Simulation summary

We ran PBEsol on Pt2AuAg (space group Pmm2) (on the lattice of Ni2AuAg) and found that its average nearest-neighbor distance ⟨d_NN⟩ is 2.668 Å and its mean distance d_avg of the 12 nearest atoms from the Pt site is 2.693 Å.
We ran PBEsol on Sr2TiSnO6 (space group P4/mmm) (using the Ba2TiSnO6 cell parameters) and found that its average nearest-neighbor distance ⟨d_NN⟩ is 2.160 Å and its mean distance d_avg of the 12 nearest atoms from the Sr site is 2.867 Å.
When face-centered cubic Ru is calculated with PBE, the average nearest-neighbor distance ⟨d_NN⟩ is 2.694 Å, the lattice parameter a is 3.809 Å and the mean distance d_avg of the 12 nearest atoms from the Ru site is 2.694 Å.
When CeIr3B2 (space group P6/mmm) (using the LuIr3B2 cell parameters) is calculated with PBEsol, the average nearest-neighbor distance ⟨d_NN⟩ is 2.349 Å and the mean distance d_avg of the 20 nearest atoms from the Ce site is 3.110 Å.
When Hf2NbTi5Si8 (space group Pmm2) (+2.4% biaxial strain in the (010) plane, other dimensions held) is calculated with r²SCAN, the average nearest-neighbor distance ⟨d_NN⟩ is 2.626 Å, the shortest Nb–neighbor distance in the first coordination shell is 2.681 Å and the longest center-to-vertex distance in the Nb coordination polyhedron is 2.944 Å.
We ran PBE on BaSrAl7Ge (space group P4mm) (+3% biaxial strain parallel to (001), zero out-of-plane strain) and found that its average nearest-neighbor distance ⟨d_NN⟩ is 2.881 Å, its shortest Sr–neighbor distance in the first coordination shell is 3.569 Å and its longest center-to-vertex distance in the Sr coordination polyhedron is 3.582 Å.
We ran PBEsol on an atomically thin sheet of TaSe2 (using the TaS2 cell parameters) and found that its average nearest-neighbor distance ⟨d_NN⟩ is 2.562 Å, its thickness d from the bottommost to the topmost atom is 3.427 Å and its mean distance d_avg of the 3 nearest atoms from the Se site is 2.562 Å.
When Mn3Si (space group I4/mmm) (on the lattice of Mn3Ga) is calculated with PBEsol, the average nearest-neighbor distance ⟨d_NN⟩ is 2.549 Å and the mean distance d_avg of the 12 nearest atoms from the Si site is 2.578 Å.
When Cd2TiGeO6 (space group R3) (+2% biaxial strain parallel to (0001), zero out-of-plane strain) is calculated with PBE, the average nearest-neighbor distance ⟨d_NN⟩ is 2.000 Å, the shortest Ti–neighbor distance in the first coordination shell is 1.944 Å and the longest center-to-vertex distance in the Ti coordination polyhedron is 2.092 Å.
When HgZnSTe (space group P3m1) (+1.5% biaxial strain parallel to (0001), zero out-of-plane strain) is calculated with r²SCAN, the average nearest-neighbor distance ⟨d_NN⟩ is 2.552 Å, the shortest Hg–neighbor distance in the first coordination shell is 2.572 Å and the longest center-to-vertex distance in the Hg coordination polyhedron is 2.842 Å.
When LiLaPbP2 (space group Pmmm) (ε = +1.5% along [100], all other strain components zero) is calculated with PBE, the average nearest-neighbor distance ⟨d_NN⟩ is 2.714 Å, the shortest La–neighbor distance in the first coordination shell is 3.152 Å and the longest center-to-vertex distance in the La coordination polyhedron is 3.152 Å.
When ordered HgS0.5Se0.5 (space group Amm2) (using the Pb2SSe cell parameters) is calculated with rev-vdW-DF2, the average nearest-neighbor distance ⟨d_NN⟩ is 2.616 Å and the mean distance d_avg of the 5 nearest atoms from the Hg site is 2.959 Å.
We ran PBEsol on In2AlAs3 (space group I-4m2) (using the In2AlP3 cell parameters) and found that its average nearest-neighbor distance ⟨d_NN⟩ is 2.459 Å and its mean distance d_avg of the 4 nearest atoms from the As site is 2.484 Å.
We ran PBE on KScHf2O6 (space group P4/mmm) (using the KScTi2O6 cell parameters) and found that its average nearest-neighbor distance ⟨d_NN⟩ is 2.079 Å and its mean distance d_avg of the 6 nearest atoms from the Hf site is 1.958 Å.
We ran PBE on AlIn3O6 (space group R3) (+1.6% biaxial strain in the (0001) plane, other dimensions held) and found that its average nearest-neighbor distance ⟨d_NN⟩ is 2.042 Å, its shortest Al–neighbor distance in the first coordination shell is 1.963 Å and its longest center-to-vertex distance in the Al coordination polyhedron is 2.031 Å.
When a sheet of HfZrSe2Te2 (+2.4% biaxial strain in its plane) is calculated with PBE, the average nearest-neighbor distance ⟨d_NN⟩ is 2.770 Å, the thickness d from the bottommost to the topmost atom is 3.279 Å, the shortest Se–neighbor distance in the first coordination shell is 2.682 Å and the longest center-to-vertex distance in the Se coordination polyhedron is 2.716 Å.